At the r2SCANh level, the Se(O) defect (site 2 of 3) in thortveitite-type scandium pyrogermanate in C2/m, #12 (substitution level 1/21) shows a calculated largest energy gap near the Fermi level of 4.618 eV and a calculated occupied-unoccupied gap of 4.618 eV.
According to evGW@r2SCAN, 4H-silicon carbide has a calculated largest energy gap near the Fermi level of 3.370 eV and a calculated occupied-unoccupied gap of 3.370 eV. When SiC (P63mc) is measured, the band gap is 3.26 eV (4H, indirect).
According to r2SCANh, the Hf(Ti) defect in O8Si2TiZr in Cm, #8 (substitution level 1/4) has a calculated largest energy gap near the Fermi level of 4.422 eV and a calculated occupied-unoccupied gap of 4.422 eV.
At the r2SCAN+rVV10 level, the V(N)^{0} defect in C6Mn2N6Ru in P-31m, #162 (30-atom simulation cell) (remark: doubtful) shows a calculated largest energy gap near the Fermi level of 1.550 eV and a calculated occupied-unoccupied gap of 1.550 eV.
At the HSE level, the As(Ge) defect (next to 1 Ge and 3 Si) in GeSi in P21/m, #11 (6.25% As doping) shows a calculated largest energy gap near the Fermi level of 0.923 eV and a calculated occupied-unoccupied gap of 0.000 eV. In the lab, Si0.5Ge0.5 (alloy, amorphous) shows an optical gap of 1.43 eV (film, hydrogenated a-Si,Ge:H, about 50 at.% Ge, magnetron sputtered, Tauc plot).
At the rVV10 level, the S(Cl) defect in Cl2H4O2Sr in C2/c, #15 (substitution level 1/8) shows a calculated largest energy gap near the Fermi level of 3.254 eV and a calculated occupied-unoccupied gap of 0.658 eV.
At the HSE level, the Se(O) defect in NiO6Sr4 in R-3c, #167 (4.17% Se doping) shows a calculated largest energy gap near the Fermi level of 2.083 eV and a calculated occupied-unoccupied gap of 2.083 eV.
At the vdW-DF2 level, In3GaSe4 in P-6m2 shows a calculated largest energy gap near the Fermi level of 0.295 eV and a calculated occupied-unoccupied gap of 0.295 eV.